Calculated properties

With HSE06, we obtain for a two-dimensional (2D) nanosheet of WMoS2Se2 (both in-plane lattice constants changed by +0.8%) a computed minimum direct energy gap of 2.060 eV. With PBEsol, we obtain for Mn3InC (No. 221) (FM spin arrangement) a density of states within about 0.4 eV of the Fermi energy of 0.924 states/eV per atom, a spin polarization around the Fermi energy of -29.18 % and a largest single-site spin moment (m_max) of 1.431 μ_B. Calculations on ordered Si0.5Ge0.3Sn0.2 (No. 160) with GFN1-xTB (tight binding) yield a cell volume per atom of 24.6 Å^3/atom. Calculations on BaSrTi2O6 (Amm2) (+3% biaxial strain in the (001) plane) with LDA (remark: without LO-TO splitting) yield a maximum zone-center phonon frequency (no LO-TO splitting) of 653 cm^-1. Calculations on YbTiWO6 (No. 99) with PBEsol yield a lattice parameter a of 3.819 Å, a c of 7.789 Å, a volumetric mass density of 7.320 g/cc and an average nearest-neighbor distance ⟨dNN⟩ of 1.945 Å. With PBE+U, we obtain for Mg3NiAs2O9 (No. 12) a computed Eg sampled on the k-grid (possibly larger than the full-zone gap, set to 0 when less than 0.1 eV) of 2.96 eV. With PET-OMAD-S (machine-learned potential), we obtain for LiAlW2O8 (P2) (-0.75% biaxial strain in the (100) plane) a cell volume per atom of 10.2 Å^3/atom. With PBE, we obtain for ordered In0.8Ga0.2Bi (No. 119) (same cell size and shape as In4GaSb5) (remark: doubtful) a density of states within about 0.2 eV of the Fermi energy of 0.094 states/eV per atom. With PBEsol, we obtain for ordered Si0.5Ge0.5 (No. 156) (at a pressure of 4 GPa) a lattice parameter a of 3.856 Å, a c of 12.74 Å, a volumetric mass density of 4.079 g/cc, an average nearest-neighbor distance ⟨dNN⟩ of 2.357 Å, a minimum first-shell coordination distance d_min of Ge of 2.366 Å and a longest Ge bond length in the first coordination shell of 2.424 Å. Calculations on Ti2CSi (No. 59) with PBE yield a density of states within about 0.2 eV of the Fermi energy of 0.398 states/eV per atom. With PBE, we obtain for Fe2CuNi5 (No. 47) (+1% equibiaxial strain in (001)) a computed energy band gap of 0.00 eV. With r2SCAN, we obtain for In3As2Sb (I-4m2) a cell volume per atom of 30.5 Å^3/atom.